Calculated properties

r²SCAN+rVV10 run on KNa2SbSe4 (I-42m) finished: volume = 30.3 Å³/atom
DFT (r2SCAN) run on CdCr2Se3S (Imm2) finished: site moments (S) = -0.08 μB
r²SCAN+rVV10 run on FrAuPo (Pmma) finished: formation energy = -0.62 eV/atom
DFT (r2SCAN) run on CaLaCuSi3 (Fmmm) finished: absorption of a small sphere in water (400 to 700 nm) = 12 μm²/μm³, absorption of a small sphere in water (700 to 1350 nm) = 6.6 μm²/μm³